{"compound": "interstitial O at the asymmetric 86° grain boundary (8 -9 1 5)/(4 -3 -1 -15) in hcp Ru", "system": "site ranked 42 of 143 from the most stable by a learned potential, 0.97 solute atoms per nm²", "method": "DFT-r2SCAN", "minimum O-Ru distance [Å]": 1.97, "Bader charge of the O solute [e]": -0.99, "Voronoi cell volume of the O solute [Å3]": 11.2}
{"compound": "InGaZnO₄ (amorphous, low density, 5.53 g/cm³)", "system": "O atom (bonded to 1 Ga and 3 Zn; to 1 Ga and 2 Zn without the defect; 3.71 Å from the defect) at an O vacancy holding one H (charge -1; as H on metal; the missing O was bonded to 1 Ga and 2 Zn; nearest metals Ga at 1.6 Å, Zn at 2.4 Å, Zn at 2.8 Å, Zn at 3.3 Å and Ga at 3.3 Å)", "method": "DFT-r2SCAN", "remark": "not checked against measurements; a learned potential made the glass; metals trap two of the electrons, and in HSE06 such forms are almost never as stable as charge +1; without the cell's charged background, about 0.2 eV higher per unit of positive charge; with the core hole its sign may differ", "initial-state O 1s core-level shift (CLS) from the mean O binding energy in the defect-free film [eV]": 0.14, "initial-state O 1s core-level binding energy shift relative to the same atom in the defect-free structure [eV]": 0.49}
{"compound": "amorphous SiO2 with 4.1 F per nm²", "system": "etch step (*O)2SiF2 + HF(g) + NH3(g) → (*O)SiF3 + *OH + NH3(g) (HF breaking the Si-O back bond, with NH3 as the proton's relay), at the Si that starts bonded to F at 1.56, F at 1.58, O at 1.60 and O at 1.61 Å, whose 1.61 Å bond breaks, 1.45 nm² cell", "method": "HSE06-D3(BJ)//r2SCAN+rVV10 with a ωB97M-V cluster correction", "remark": "not checked against measurements; a lower adsorbed state, with the proton already passed, may exist; one patch of a glass that a learned potential made; one site of one small amorphous model; the surface is metastable, as it has a lower form", "co-adsorption energy of the two reactant molecules (negative if bound) [eV]": -1.12}
{"compound": "slab model of the orthorhombic Pca21 HfO₂ (011) surface (free-standing, 8 cation layers)", "system": "polar axis c, with 1 × (3 O replaced by 2 N) on each face per 37 Å² cell", "method": "HSE06 on r2SCAN+rVV10 geometries", "remark": "not checked against measurements; includes the effect of the field from its faces' net charge; rough, as the bare film leaves this phase", "reaction energy per 3 O replaced by 2 N in the bare film, consuming NH₃ and releasing H₂O (negative if favorable) [eV]": 4.810}
{"compound": "amorphous indium-zinc oxide (1:1 In:Zn)", "system": "O atom (bonded to 3 In; 1.50 Å from the defect) at interstitial H (charge +1; as a hydroxyl; nearest metals Zn at 2.2 Å, Zn at 2.4 Å, Zn at 2.5 Å, In at 2.6 Å and In at 2.7 Å)", "method": "HSE06 on r2SCAN geometries", "remark": "such values missed their lab check; a learned potential made the glass; includes a lasting rearrangement of the glass", "¹⁷O QCC (C_Q) [MHz]": 4.20}
{"compound": "Si(001)-2x1 with a chemisorbed H layer", "system": "band of the Si-H stretch of SiH2 bonded to two Si (4 modes per cell) at the reacting site before the step H* + H* → H2(g) (with both atoms from the first of two neighbouring top atoms that aren't dimerised (SiH-H and SiH-H); each site atom also has an outer H), 2.4 nm² cell", "method": "rev-vdW-DF2", "remark": "not checked against measurements", "per-cell infrared absorption intensity for light polarized normal to the surface [km/mol]": 24}
{"compound": "Mo(110) (clean surface)", "system": "reaction GaCl3 → GaCl2* + Cl* at a full inhibitor layer of (dimethylamino)trimethylsilane (bound by SiMe3(NMe2) → SiC5H14N* + ½ H2; 2.0 per nm²), 1.54 nm² cell", "method": "optB88-vdW//r2SCAN+rVV10", "remark": "not checked against measurements; other bonds change too; the inhibitors move aside, over an unknown barrier", "reaction energy with the products still adsorbed, referenced to the separated reactants [eV]": -4.15}
{"compound": "4H-SiC", "system": "interstitial B, 4H polytype, charge 0, spin 1/2, about Cs symmetry, nucleus: B with 1 C at 1.39 Å and 2 Si at 1.87 to 1.90 Å, part of the defect, 1.39 Å from the atom with the most spin", "method": "DFT-HSE06", "remark": "this charge is never the stable one", "e²qQ/h for ¹¹B [MHz]": 5.46, "asymmetry of the EFG tensor": 0.33, "Voronoi spin population of the atom [electrons]": 0.070, "s-projected spin magnetization within the atom's PAW sphere [electrons]": -0.002, "atomic p spin population ρ_p (PAW sphere) [electrons]": 0.036}
{"compound": "CoI₂(a) → CoI(a) + I(a) on the Co(0001) facet", "method": "harmonic transition-state theory on RPBE//rev-vdW-DF2", "remark": "no saddle was found on the path", "log10 k_f(200 °C) in s⁻¹": 11.2, "log10 k_f(300 °C) in s⁻¹": 11.6, "log10 k_f(400 °C) in s⁻¹": 11.9, "log10 of the reverse reaction rate per site in s⁻¹ at unit coverages and 300 °C": 11.8}
{"compound": "VO₂(O₂)(OH)²⁻ (aq)", "system": "roughly trigonal bipyramidal, singlet, ligand bound by 2 O; ligand, in any protonation state: peroxide", "method": "ωB97M-V/SMD//B3LYP-D4 with no outer waters", "intrinsic atomic orbital (IAO) charge of the V atom [e]": 1.37, "net charge on the O₂ ligand from IAO population analysis [e]": -1.12, "IAO charge q(O_oxo), mean per ligand [e]": -0.84, "IAO charge on the hydroxide ligand [e]": -0.57, "maximum hydrogen IAO charge [e]": 0.380}
{"compound": "C49 TiSi₂", "space_group": "Cmcm, No. 63", "method": "DFT-PBEsol", "remark": "not checked against measurements", "electron-phonon coupling constant λ": 0.189, "λ_tr along the a axis": 0.182, "transport electron-phonon coupling constant λ_tr along b": 0.189, "λ_tr,c": 0.184, "Allen-Dynes logarithmic average phonon frequency [meV]": 32.1}
{"compound": "wurtzite AlN with Be on 8.33% of the cation sites and Sn on 8.33% of the cation sites", "system": "stress-free, one quasi-random Al40Be4Sn4N48 cell, single domain", "method": "DFT-PBEsol", "remark": "not checked against measurements", "piezoelectric constant e33 [C/m2]": 1.67, "piezoelectric constant e31 [C/m2]": -0.64, "piezoelectric constant e15 [C/m2]": -0.34, "effective e31 of a clamped film [C/m2]": -1.18}